{"formula": "monoclinic CuAlSi2O6", "sg": "C2/c, No. 15", "case": "Al-site Ge (Ge_Al), 1 out of 4", "xc": "PBEsol", "lattice constant a [Å]": 10.91, "lattice constant b [Å]": 10.87, "lattice constant c [Å]": 5.321, "mean distance from the doped site to its 4 nearest neighbours [Å]": 1.910, "change in volume per atom [%]": -0.223}
{"formula": "SiGe", "sg": "R3m", "xc": "r2SCAN", "lattice constant a [Å]": 3.923, "lattice constant c [Å]": 67.24}
{"formula": "rhombohedral InTe", "sg": "R3m, No. 160", "case": "Te-site P (P_Te) (site 2 of 2), 1 out of 14", "xc": "r2SCAN+D3(BJ)", "lattice constant a [Å]": 4.311, "lattice constant c [Å]": 26.05, "mean distance from the doped site to its 3 nearest neighbours [Å]": 2.528, "change in volume per atom [%]": -2.795}
{"formula": "SnSiS2Se2", "case": "two-dimensional crystal", "xc": "PBE", "lattice constant a [Å]": 3.614, "mean distance to the nearest neighbour [Å]": 2.452, "height between the outermost atoms [Å]": 2.958, "mean distance from Si to its 6 nearest neighbours [Å]": 2.451, "mean distance from Sn to its 6 nearest neighbours [Å]": 2.636}
{"formula": "monoclinic Y3AlO6", "sg": "Cm, No. 8", "xc": "PBEsol", "lattice constant a [Å]": 13.20, "lattice constant b [Å]": 3.457, "lattice constant c [Å]": 6.097, "density [g/cm³]": 4.658, "mean distance to the nearest neighbour [Å]": 2.010, "β of the conventional cell [°]": 92.96}
{"formula": "trigonal HfTi2MoN4", "sg": "P3m1, No. 156", "case": "Hf-site Nb (Nb_Hf), 1 out of 4", "xc": "PBE", "lattice constant a [Å]": 2.961, "lattice constant c [Å]": 10.74, "mean distance from the doped site to its 6 nearest neighbours [Å]": 2.234, "change in volume per atom [%]": -0.564}
{"formula": "WVS2Te2", "sg": "P3m1", "case": "Br substituting for Te (next to 3 W), 12.5% Br", "xc": "PBE+D3(BJ)", "lattice constant a [Å]": 3.314, "lattice constant c [Å]": 12.61, "mean distance from the doped site to its 3 nearest neighbours [Å]": 2.601, "change in volume per atom [%]": -1.874}
{"formula": "rhombohedral SnGe3", "sg": "R3m, No. 160", "case": "Ge-site B (B_Ge) (next to 1 Ge and 3 Sn), 1 out of 21", "xc": "PBEsol", "lattice constant a [Å]": 4.120, "lattice constant c [Å]": 20.26, "mean distance from the doped site to its 4 nearest neighbours [Å]": 2.224, "change in volume per atom [%]": -3.672}